Simulation summary

Within r2SCAN+rVV10, clean monoclinic HfO2(-111) substrate after CF3 adsorption (coverage 0.76 × 10¹⁴ cm⁻², molecular state) (remark: not checked against measurements) is found to have an adsorbate binding energy E_b (more negative = stronger binding) of -1.30 eV.

Within r2SCAN-D4//ωB97X-D3(BJ), the gas-phase dissociative ionization e⁻ + Cu(Me-amd)2 → Cu(Me-amd) + Me-amd⁺ (rearranged) + 2 e⁻ (Me-amd: N,N'-dimethylacetamidinato) (remark: not checked against measurements) is found to have an E_th (thermochemical, 0 K) of 11.33 eV.

Aluminum-site magnesium complexed with aluminum-site lithium (MgAl–LiAl) in wurtzite AlN (most stable configuration of each charge state) was studied in DD-r2SCAN (remark: the spin is unsure; not checked against measurements), where its P_min (q = 0), lowest principal value of the elastic dipole tensor P_ij (P > 0 for expansion) equals 8.9 eV, its P_2 (q = 0), elastic dipole tensor eigenvalue with P_1 ≤ P_2 ≤ P_3 (positive for expansion) equals 15.0 eV and its P_1 in the 0 charge state (elastic dipole principal values ordered P_1 ≥ P_2 ≥ P_3, positive for dilatation of the crystal) equals 15.5 eV.

the reaction Hf(NH3)Br4* → Hf(HBr)(NH2)Br3* on Hf/N-terminated HfN(100) was studied in harmonic transition-state theory on optB88-vdW//rev-vdW-DF2 (remark: the same calculation in rev-vdW-DF2 missed its lab check on barriers), where its log10 k_fwd (s⁻¹) at 200 °C equals -2.8, its log10 k_fwd (s⁻¹) at 300 °C equals 0.0, its log10 k_fwd (s⁻¹) at 400 °C equals 1.9 and its log10(k_rev/s⁻¹) at 300 °C equals 11.7.

Within r2SCAN molecular dynamics, the recoil ejection of O from the surface of initially bare Ge(100), with buckled dimers (p(2×2)), then modified (added O: 0.8 per nm²) (kick along the outward normal to the O atom, which has 2 O-Ge bonds to the surface and is outermost, 1.28 nm² cell at 0 K) (remark: this method missed its lab check on differences between elements' cohesive energies; from the kinematics of one elastic head-on hit from behind, so not a sputtering threshold) is found to have a minimum He ion energy needed to transfer the threshold recoil energy of 10.5 eV, a minimum Ne ion energy needed to transfer the threshold recoil energy of 6.82 eV, a minimum Ar ion energy needed to transfer the threshold recoil energy of 8.24 eV, a minimum Kr ion energy needed to transfer the threshold recoil energy of 12.5 eV, a minimum Xe ion energy needed to transfer the threshold recoil energy of 17.4 eV and an electron beam energy at the knock-on threshold of 46.9 keV.

A vacancy of O in InGaZnO4 in P2/m (Ga and Zn ordered in rows, charge +1, spin 1/2, on the O site with 3 In and 1 Zn at a mean 2.12 Å, about Cs symmetry, nucleus: Zn with 4 O at 1.92 to 2.15 Å, 3.78 Å from the atom with the most spin) was studied in DD-PBE0 on HSE06 geometries (remark: this charge is never the stable one), where its C_Q(⁶⁷Zn) equals 32.2 MHz and its net spin within the atom's Voronoi cell equals 0.093 electrons.

substitutional zinc (Zn_Al) near the interface in an amorphous Al2O3-on-InGaZn4O7 stack, both layers amorphous (0.9 Å into the amorphous Al2O3 from interface 2, at a site bonded to 5 O, Fermi level at the VBM of amorphous InGaZn4O7, against hcp Zn and fcc Al) was studied in HSE06 hybrid DFT (remark: one site in one model; not converged with the cell's size; a hybrid's energy for a metal is a doubtful reference; not checked against measurements), where its formation energy for a defect charge of +1 equals 4.80 eV and its formation energy for a defect charge of -1 equals 6.57 eV.

Within ωB97M-V/SMD//B3LYP-D4, the second transition state in the aqueous oxidation of the Ge-H bond of Ge(GeH3)F2-H (a cluster model of germanium) by peracetic acid (3 further explicit waters, etchant at 1 mol/L, multistep oxidation; at this point: H-O forms, Ge-H breaks, O-O breaks and H transfer) (remark: probably too high, as this functional overestimates saddles with a long O-O bond) is found to have a Wiberg bond order between the central Ge and the leaving H of 0.58, an IAO partial charge of the central Ge of 1.20 e and a partial charge on the leaving hydrogen from intrinsic atomic orbital analysis of -0.06 e.

Within ωB97M-V/SMD//B3LYP-D4 with 12 explicit outer waters plus a DLPNO-CCSD(T) correction found without them, the aqueous equilibrium [MoO2(HPO4)(OH)(H2O)2]⁻ ⇌ [MoO3(HPO4)]²⁻ + 2 H2O + H⁺ (ligand, in any protonation state: phosphate) (remark: the same calculation in ωB97M-V/SMD missed its lab check; the method's mean absolute error on like measurements is 1.9 log units) is found to have an acid dissociation constant (pKa) at 25 °C of 3.4.

Within LAK on r2SCAN geometries, rutile GeO2 (P42/mnm) with W on 6.25% of the Ge sites (2.2×10²¹ cm⁻³) (periodic array of neutral dopants, at the undoped r2SCAN lattice, site symmetry mmm, no spin-orbit coupling) (remark: not checked against measurements; another form is close in energy, and other methods may prefer it) is found to have a minority-channel W d-level centroid in the conduction band, E − E_VBM of 4.94 eV, an E − E_V at the bottom of the minority-spin W d conduction-band level of 4.45 eV, an upper band edge of the W d level (minority spin) in the CB above the VB edge of 5.61 eV, a filling fraction of the minority-spin W d level resonant with the conduction band of 0.0 % and an on-site W contribution to the minority-channel W d state in the conduction band of 64 %.

gaseous SOI2 (name: diiodooxosulfur) was studied in binary-encounter-Bethe (BEB) theory on Hartree-Fock orbitals with an ωB97M-V threshold (remark: this method missed its lab check), where its maximum total ionisation cross section by electron impact equals 13.9 Å².

The etch step (*Si)(*SiH)Si(OH)2 + HF(g) → (*SiH)SiF(OH)2 + *SiH (HF breaking the Si-Si back bond; once the site has reacted with 1 H2O) on H-terminated Si(110) (one H per surface Si atom) (1.25 nm² supercell) was studied in HSE06-D3(BJ)//r2SCAN+rVV10 with a CCSD(T) cluster correction (remark: r2SCAN+rVV10 missed its lab check on barriers), where its reaction barrier measured from the adsorbed initial state equals 1.79 eV, its ΔE_TS vs. isolated reactants equals 1.32 eV and its back-reaction barrier equals 3.37 eV.

The etch step (*NH)Si(CH3)3 + HF(g) → *NH2 + SiF(CH3)3(g) (HF breaking the last Si-N back bond) on low-cristobalite SiO2(101) carrying 4.9 single silanol (≡Si–OH) sites per nm² (1.63 nm² supercell) was studied in RPBE//r2SCAN+rVV10 (remark: r2SCAN+rVV10 missed its lab check on barriers; a higher saddle may lie on the way; the saddle covers only a later part of the step), where its reaction barrier measured from the adsorbed initial state equals 0.62 eV, its ΔE_TS vs. isolated reactants equals 0.21 eV and its overall energy barrier (largest increase from any state to a subsequent one, including desorption) equals 0.62 eV.

Within r2SCAN meta-GGA, an O atom (bonded to 5 Zn; to 4 Zn without the defect; 2.65 Å from the defect) at interstitial H (charge -1; as H on metal; nearest metals Zn at 1.7 Å, Zn at 1.8 Å, Zn at 2.4 Å, Zn at 3.0 Å and Zn at 3.3 Å) in amorphous In-Zn oxide (In:Zn = 1:3) (remark: not checked against measurements; a learned potential made the glass; it may ionize in a larger cell; usually not the lowest form at this charge; without the cell's charged background, about 0.2 eV higher per unit of positive charge; with the core hole its sign may differ) is found to have an initial-state oxygen 1s core-electron binding energy minus its mean value in the film without defects of -0.32 eV and an initial-state O 1s core-level shift (CLS) from the same atom's binding energy in the pristine structure of -0.14 eV.

the transition state of the gas-phase protolysis Ga(CH3O)(CH3)2 + CH3OH → Ga(CH3O)2(CH3) + CH4 (singlet path) was studied in ωB97X-D3(BJ), where its H-C distance (forming bond) equals 1.42 angstrom and its Mayer bond order of the developing hydrogen–carbon bond equals 0.45.

gaseous ZrF2(NMe2)2 (name: bis(dimethylamido)difluorozirconium) was studied in G0W0@ωB97X-D3(BJ)//ωB97X-D3(BJ) (remark: not checked against measurements), where its electron binding energy of occupied level 1, numbered downward from the highest with degenerate levels taken together equals 8.7 eV, its electron binding energy of occupied level 2, numbered downward from the highest with degenerate levels taken together equals 9.0 eV, its electron binding energy of occupied level 3, numbered downward from the highest with degenerate levels taken together equals 11.4 eV, its electron binding energy of occupied level 4, numbered downward from the highest with degenerate levels taken together equals 11.6 eV, its electron binding energy of occupied level 5, numbered downward from the highest with degenerate levels taken together equals 13.3 eV and its electron binding energy of occupied level 6, numbered downward from the highest with degenerate levels taken together equals 13.4 eV.

La on Zr's site next to Y on Zr's site in ZrSiO4 in I41/amd (charge 0, spin 1, about C1 symmetry, nucleus: La with 8 O at 2.30 to 2.48 Å, part of the defect, 4.85 Å from the atom with the most spin) was studied in HSE06 hybrid DFT (remark: the defect's images may have set the spin's place; the isotropic part lacks core polarization), where its ¹³⁹La isotropic hyperfine coupling constant equals 22.8 MHz and its anisotropic ¹³⁹La hyperfine coupling constant b (A∥ = a + 2b) equals 14.1 MHz.

A Zr atom (bonded to 3 N and C, and to 3 N of the surface) of intact adsorbed ZrCp(NMe2)3 on bare β-Si3N4(0001) (coverage 0.67 per nm²) was studied in PBEsol ΔSCF on r2SCAN+rVV10 geometries (remark: not checked against measurements; the surface is metastable, as it has a lower form; partly dissociated, with a bond stretched by over 18%; less sure, as electrons probably drifted into a level that the hole pulls down; less sure for a transition metal in a compound), where its ΔBE Zr 3d5/2 vs. isolated ZrCp(NMe2)3 molecule (Zr bonded to 3 N and 5 C) equals 1.63 eV.

Interstitial N in 4H-SiC in P63mc (4H polytype, charge -1) was studied in GGA-PBEsol (remark: from a small supercell, whose images affect the defect strongly), where its shortest N–C interatomic distance equals 1.44 angstrom, its spring constant for stretching between nitrogen and the closest carbon atom equals 26.0 eV/Å², its shortest N–Si interatomic distance equals 1.65 angstrom, its spring constant for stretching between nitrogen and the closest silicon atom equals 28.6 eV/Å², its interatomic distance r_N–Si (2nd nearest Si) equals 1.94 angstrom and its bond-stretching force constant between nitrogen and its 2nd closest silicon atom equals 1.1 eV/Å².

An O atom (bonded to 2 In, 1 Ga and 1 Zn; 3.96 Å from the defect) at interstitial H (charge +1; as a hydroxyl; nearest metals Zn at 2.5 Å, In at 2.6 Å, Zn at 2.7 Å, Ga at 2.9 Å and Zn at 2.9 Å) in amorphous InGaZnO_x (In/Ga/Zn molar ratio 2/1/1) was studied in LAK on r2SCAN geometries (remark: such values missed their lab check; a learned potential made the glass; includes a lasting rearrangement of the glass), where its ¹⁷O quadrupolar coupling constant C_Q equals -3.19 MHz.

Within LAK on r2SCAN geometries, an O atom (bonded to 3 Ga; 2.81 Å from the defect) at interstitial H (charge -1; as a hydroxyl; nearest metals Zn at 2.4 Å, Zn at 2.5 Å, In at 2.6 Å, Ga at 2.9 Å and Ga at 3.3 Å) in amorphous InGaZnO_x (In/Ga/Zn molar ratio 2/3/1) (remark: such values missed their lab check; a learned potential made the glass; metals trap two of the electrons, and in HSE06 such forms are almost never as stable as charge +1; includes a lasting rearrangement of the glass) is found to have a ¹⁷O quadrupolar coupling constant C_Q of 4.76 MHz.

Within RPBE on r2SCAN+rVV10 geometries, a shorted capacitor of polar (Pca21) Hf0.5Zr0.5O2 (001) between W(110) electrodes (8 cation planes thick, ordered alloy, bcc W strained to fit the film, abrupt single-domain model, polarization counted from cubic fluorite, with 1/2 O added for each outermost cation at its top interface, at the top electrode) (remark: the same calculation in r2SCAN+rVV10 missed its lab check; includes any change in the interface's bonding) is found to have an electron barrier change ΔΦ_n upon polarization switching (away from the electrode minus toward it) of 0.13 eV.

Within PBEsol on r2SCAN geometries, oxygen-site tin (SnO) in iridium oxide (IrO2) in P4_2/mnm (remark: not checked against measurements) is found to have a dissolution energy of Sn with bulk Sn and O2 as reference states of 6.63 eV.

Within r2SCAN meta-GGA, a single interstitial Co atom in a-GeO2 (net charge +1, mean of per-cell minimum-energy sites) (remark: this method missed its lab check; a learned potential made the glass) is found to have a NN distance around Co of 2.03 angstrom.

Within B2GP-PLYP-D3(BJ)//ωB97X-D3(BJ), the gas-phase dissociative ionization e⁻ + Ru(NH2)(hfac)(CO)2 → Ru(hfac)(CO)2⁺ + NH2 + 2 e⁻ (hfac: hexafluoroacetylacetonato) (remark: not checked against measurements) is found to have an E_th (thermochemical, 0 K) of 10.87 eV.

Within optB88-vdW//rev-vdW-DF2, the reaction 4 Co(s) + Si2H6(g) → 2 Co2Si(s) + 3 H2(g) (remark: not checked against measurements) is found to have an E_elec(products) − E_elec(reactants) of -2.74 eV, a thermodynamic driving force as ΔG of reaction at 200 °C, each gas at 1 bar of -3.68 eV, a thermodynamic driving force as ΔG of reaction at 300 °C, each gas at 1 bar of -3.85 eV and a thermodynamic driving force as ΔG of reaction at 400 °C, each gas at 1 bar of -4.03 eV.

Within HSE06 on r2SCAN geometries, a Zn atom (bonded to 4 O at 1.90 to 2.02 Å) in a-In-Zn-O (cation ratio In:Zn = 1:5) (quenched structure 6, no defects) (remark: such values missed their lab check; a learned potential made the glass) is found to have a C_Q (e²qQ/h) of ⁶⁷Zn of 20.2 MHz.

Within collision-limit rate theory on CCSD(T)//ωB97X-D3(BJ), the formation of PtH(SiHCl2)(CH3)2(CO) from Pt(CH3)2(CO) and SiH2Cl2 by gas-phase oxidative addition (remark: the same calculation in ωB97M-V missed its lab check on rates; no saddle was found, and the real rate may be far lower; may be far slower at low pressure; the bond is only partly broken in the product) is found to have an upper limit to log₁₀ k at 100 °C (high-pressure limit, k in cm³ molecule⁻¹ s⁻¹) of -9.6, an upper limit to log₁₀ k at 200 °C (high-pressure limit, k in cm³ molecule⁻¹ s⁻¹) of -9.5, an upper limit to log₁₀ k at 300 °C (high-pressure limit, k in cm³ molecule⁻¹ s⁻¹) of -9.5 and an upper limit to log₁₀ k at 400 °C (high-pressure limit, k in cm³ molecule⁻¹ s⁻¹) of -9.5.

Gallium-site cadmium (CdGa) in alpha-GaN (charge 0, spin 1/2, about Cs symmetry, nucleus: Ga with 4 N at 1.92 to 1.96 Å, 5.17 Å from the atom with the most spin, mean of 2 alike) was studied in HSE06 hybrid DFT (remark: the isotropic part lacks core polarization), where its A_iso(⁶⁹Ga) equals -14.1 MHz and its b(⁶⁹Ga) (axial hf term, A∥ = a + 2b) equals 2.19 MHz.

The open step along [11-2] on the (111) surface of NiSi2 (fluorite structure, unreconstructed, terrace ending in a whole Si-Ni-Si layer, one layer high, from the vicinal (597) surface with terraces 13.3 Å wide, second lowest-energy edge termination in PBEsol at midway chemical potentials, whose least coordinated atom is Si with 5 neighbours, with 1 more Si atom per period than the crystal and its terraces would have) was studied in LDA on rescaled PBEsol geometries (remark: the same calculation in r2SCAN+rVV10 missed its lab check), where its E_step per period (μ halfway between the pure-element limits) equals 1214 meV, its step line energy at the midpoint of the chemical potential range bounded by the pure elements equals 184.9 meV/Å, its formation energy per step period at the chemical potential of elemental nickel equals 1559 meV and its formation energy per step period at the chemical potential of elemental silicon equals 869 meV.

Within HSE06 hybrid DFT, In and La co-doped wurtzite AlN (16.7% and 16.7% of cation sites, respectively) (fully relaxed Al32In8La8N48 supercell, one special quasi-random structure) (remark: the same calculation in r2SCAN+rVV10 missed its lab check) is found to have a high-frequency dielectric constant perpendicular to the c axis of 5.24 and an ε∞ (E ∥ c) of 5.33.

decomposition of adsorbed Zn(C2H5)2 to adsorbed Zn(C2H5) and adsorbed C2H5 on Mo(110) with 5.3 preadsorbed Br atoms per nm² (1.12 nm² surface supercell) was studied in harmonic transition-state theory on RPBE//rev-vdW-DF2 (remark: the layer rearranges into a higher form than its reference, and a lower one may exist; may be too fast, as any rise to the separated fragments isn't counted; the reactant is unbound in this method, so this means little), where its log10 k_fwd (s⁻¹) at 200 °C equals 13.0, its log10 k_fwd (s⁻¹) at 300 °C equals 13.1 and its log10 k_fwd (s⁻¹) at 400 °C equals 13.1.